First-principles data

rev-vdW-DF2 run on hydroxylated (101) face of α-cristobalite SiO2 with 4.9 OH nm⁻² present as single silanols, band of the symmetric Si-O stretch of O bonded to two Si (mixed with the symmetric Si-C stretch of CH3 bonded to Si; motion of the slab's own bonds; one mode per cell) at the reacting site after the step O-H* + SiMe2(NMe2)2 → O-SiMe2(NMe2)* + HNMe2, supercell cross-section 1.6 nm² (remark: not checked against measurements; the product may have lower forms; less sure, as it couples to atoms that were held) finished: infrared intensity (per cell, field normal to the surface) = 0.2 km/mol